Within r²SCAN, orthorhombic SmPtAl (Pnma, orthorhombic) is found to have an E_f of -1.20 eV atom⁻¹. Within r²SCAN, tetragonal ScMgZr₂N (P4/mmm, tetragonal) is found to have an imaginary part of the interband dielectric function at 0.5 eV of 6.9, an imaginary part of the interband dielectric function at 0.75 eV of 13, an imaginary part of the interband dielectric function at 1 eV of 28, an imaginary part of the interband dielectric function at 1.25 eV of 26, an imaginary part of the interband dielectric function at 1.5 eV of 22 and an imaginary part of the interband dielectric function at 2 eV of 16. monoclinic C₇H₁₀N₂O₆ (C2/c, monoclinic) was studied in r2SCAN+rVV10 shifted to the HSE06 gap, where its n (λ = 589 nm, E at 29° to c) equals 1.60, its n (E ∥ b, λ = 589 nm) equals 1.65 and its refractive index at 589 nm in a direction 54° from the a axis equals 1.74. monoclinic Rb₃DyTm₂O₆ (C2/m, monoclinic) was studied in r²SCAN, where its hole effective mass along the a axis equals 1.9 m₀, its effective mass of holes in the b direction equals 2.0 m₀ and its hole effective mass perpendicular to the ab plane equals 3.4 m₀. Within r2SCAN+rVV10, Ca6SiN2 (C2/m) is found to have a Bader volume averaged over Ca sites of 17.6 Å³, a Bader volume averaged over Si sites of 62.0 Å³ and a Bader volume averaged over N sites of 24.7 Å³. monoclinic Ba₃Mg₇Ga₄ (C2/m, monoclinic) was studied in r²SCAN, where its volume per atom equals 27.0 Å³ per atom. Within r²SCAN, tetragonal Ca₂Rh₅ZnB₂ (P4/mbm, tetragonal) is found to have a magnitude of CQ(Zn) of 2.60 MHz, a highest Zn NQR frequency of 0.779 MHz, a zz component of the B electric-field-gradient tensor in its principal axis system of 0.28 ×10²¹ V/m², a ηQ(B) of 0.42, a magnitude of CQ(B) of 0.270 MHz and a highest B NQR frequency of 0.139 MHz. monoclinic CeY₂In₃Te₆ (C2/m, monoclinic) was studied in r2SCAN+rVV10, where its Bader volume averaged over Ce sites equals 22.8 Å³, its Bader volume averaged over Y sites equals 16.8 Å³, its Bader volume averaged over In sites equals 29.8 Å³ and its Bader volume averaged over Te sites equals 43.9 Å³. monoclinic GeSb₄S₇ (P2₁/m, monoclinic) was studied in r2SCAN+rVV10, where its number of 3p electrons per sulfur atom in filled states equals 4.6 and its band center ε_3p − E_VBM of occupied S states equals -2.80 eV. Pd6CuSb2 (C2/m) was studied in r²SCAN, where its reflectivity (450 nm) equals 47 %, its reflectivity (550 nm) equals 50 %, its reflectivity (633 nm) equals 56 % and its reflectivity (650 nm) equals 58 %. Within r²SCAN, orthorhombic TiRhP (Pnma, orthorhombic) is found to have a reflectivity (450 nm) of 53 %, a reflectivity (550 nm) of 53 %, a reflectivity (633 nm) of 53 % and a reflectivity (650 nm) of 54 %. Within r²SCAN, La6ZnIn5 (Cmmm) is found to have an imaginary part of the interband dielectric function at 3 eV of 9.6 and an imaginary part of the interband dielectric function at 5 eV of 5.3. rhombohedral SrRu(BO₃)₂ (R3̄, rhombohedral) was studied in r2SCAN shifted to the HSE06 gap, where its no(589 nm) equals 2.27 and its nc(589 nm) equals 1.96. Within r²SCAN, TiFeIr2 (P4/mmm) is found to have a largest local spin moment inside an integration sphere of 3.12 μ_B. monoclinic Li₂PuSe₃ (C2/m, monoclinic) was studied in r²SCAN, where its Bader volume averaged over Li sites equals 4.1 Å³, its Bader volume averaged over Pu sites equals 19.6 Å³ and its Bader volume averaged over Se sites equals 36.2 Å³. Within r2SCAN + spin-orbit coupling, triclinic C₁₀H₁₂AgF₃N₂O₂ (P1̄, triclinic) is found to have a spin splitting ΔEVB of 0.00 meV, a valence-band spin-splitting strength αv of 0.00 eV Å, a spin splitting ΔCB of 0.00 meV and a spin-splitting coefficient αCB of 0.00 eV Å.